DFT results

At the SG4 level, the (110) face of cubic InNiSb (F-43m) (10.9-Å-thick slab) shows a WF of 4.33 eV.
At the MS0 level, the (100) surface of In3Ga2Sn2 (C2/m) (15.3 Å film) (remark: doubtful) shows a WF of 4.00 eV.
At the MACE-MPA-0 (machine-learned potential) level, the (100) face of monoclinic K<sub>2</sub>CdCl<sub>4</sub> (C2/m) (5.7-Å-thick slab) shows a surface formation energy of 0.25 J/m^2.
According to DFT-PBEsol, tetragonal Sc<sub>3</sub>Co<sub>2</sub>Pd (P4/mmm) has a DOS within ~0.4 eV of E<sub>F</sub> of 0.564 states/eV per atom, a spin polarization around the Fermi energy of 9.68 % and a maximum local spin moment of 0.526 μB.
At the DFT (r2SCAN) level, nickel at the palladium position in cubic ScCoPdZn (F-43m) (on 1 of 8 sublattice sites) shows a DOS within ~0.4 eV of E<sub>F</sub> of 0.461 states/eV per atom.
According to BEEF-vdW, the (110) face of monoclinic WPt<sub>2</sub>Ni<sub>2</sub> (C2/m) (9.5-Å-thick slab) has a WF of 5.22 eV.
At the HISS level, a (100)-oriented slab of CaCo<sub>2</sub>Si<sub>2</sub> (~10 Å thick, outermost Co replaced by Pd) shows a WF of 4.03 eV.
At the DFT (r2SCAN) level, monoclinic Al<sub>4</sub>Ir<sub>2</sub>CoNi (C2/m) shows a cell volume per atom of 12.6 Å³ per atom.
According to hybrid DFT (HSE06), monoclinic BaCuAgO<sub>2</sub> (C2/c) has a 50th-percentile optical transition energy of 6.802 eV.
According to hybrid DFT (HSE06), triclinic YSeS (P1) has a Hill-averaged shear modulus G<sub>H</sub> of 28.49 GPa, a modulus of elasticity (Hill average) of 74.96 GPa, a ΔH<sub>mix</sub> relative to YS<sub>2</sub> (C2/m) and YSe<sub>2</sub> (C2/m) of 23.79 meV per atom, a VRH Poisson's ratio of 0.316, a v<sub>L</sub> (polycrystal) of 4.855 km s⁻¹ and a polycrystalline transverse sound velocity of 2.519 km s⁻¹.
At the SG4 level, the (010) face of monoclinic Hf<sub>2</sub>NiGe<sub>2</sub> (C2/m) (3.9-Å-thick slab) shows a DOS within ~0.2 eV of E<sub>F</sub> of 0.705 states/eV per atom.
According to DFT (r2SCAN), the (11-20) face of rhombohedral Zr<sub>3</sub>TaC<sub>2</sub>N<sub>2</sub> (R-3m) (4.8-Å-thick slab) has a surface formation energy of 3.30 J/m^2.
According to DFT-PBEsol, the (110) face of cubic MgAg<sub>2</sub>Cu (Fm-3m) (4.4-Å-thick slab) (remark: doubtful) has a DOS within ~0.2 eV of E<sub>F</sub> of 0.419 states/eV per atom.
According to hybrid DFT (HSE06), a neutral vacant phosphorus site (next to 4 Ga) in monoclinic Ga<sub>3</sub>AlP<sub>3</sub>As (Pm) (32-site supercell, all Δμ = 0 relative to the elemental phases) (remark: doubtful: it includes the strain energy of another functional's geometry) has a defect formation enthalpy ΔH<sub>f</sub> of 3.73 eV.
At the r²SCAN+SOC level, hafnium at the yttrium position (site 2 of 2) in monoclinic Y<sub>3</sub>Zn<sub>2</sub>Ga<sub>4</sub> (C2/m) (on 1 of 9 sublattice sites) shows a ΔE<sub>sub</sub> of 0.96 eV.
At the MS-PBEl level, triclinic Pd<sub>4</sub>Se<sub>2</sub>Te<sub>3</sub>S<sub>3</sub> (P1) shows a DOS within ~0.4 eV of E<sub>F</sub> of 0.551 states/eV per atom.